With PBE0, we obtain for a nitrogen atom occupying an oxygen lattice site adjacent to a silicon atom occupying a gallium lattice site (N_O–Si_Ga) in β-Ga2O3 in C2/m a charge-state transition level (2+/+) referenced to the VBM of 1.33 eV and a charge-state transition level (+/0) referenced to the VBM of 2.30 eV.